Simulation summary

| Crystal | Case | Theory | Remark | Scatter (1σ) of the core-level O 1s binding-energy shift (over 61 sites) [eV] |
|---|---|---|---|---|
| InGaZnO4 with an amorphous structure | hydroxyl's O at interstitial H (charge +1) | LAK ΔSCF on r2SCAN geometries | a learned potential made the glass; some sites aren't minima in HSE06; some sites include a lasting rearrangement of the glass | 0.41 |